At the rev-vdW-DF2 level, conversion of the ring species cyclo[C(CC)CHCH(O)CHCHCH]* to cyclo[C(CC)CCH(O)CHCHCH]* with release of H* onto Mo(111) (remark: this method missed its lab check) shows a forward barrier E_a,fwd, referenced to the adsorbed reactant of 0.66 eV.
At the rev-vdW-DF2 level, detachment of CH2 from surface-bound Ru(CH2), with both CH2 and Ru staying adsorbed, on Ru(0001) (remark: this method missed its lab check) shows a forward barrier E_a,fwd, referenced to the adsorbed reactant of 0.18 eV.
At the r2SCAN+rVV10//rev-vdW-DF2 level, CC(O)O(a) → CO2(a) + C(a) on the rhodium (211) surface (remark: the same calculation in rev-vdW-DF2 missed its lab check; the slab's lower magnetic state isn't used) shows a forward barrier E_a,fwd, referenced to the adsorbed reactant of 0.93 eV.